Task: estimate the PBEsol, harmonic result for ThCu2Ge2 (I4/mmm).
Answer: PBEsol frequency of the lowest zone-center optical mode (imaginary given as negative) -41 cm^-1, ω_max(Γ) (PBEsol, no NAC) 252 cm^-1, PBEsol frequency of the softest cell-doubling mode (negative values denote imaginary modes) 19 cm^-1, GGA-PBEsol frequency of the leading phonon instability (negative, 0 if absent) -41 cm^-1 and highest phonon frequency calculated with PBEsol 263 cm^-1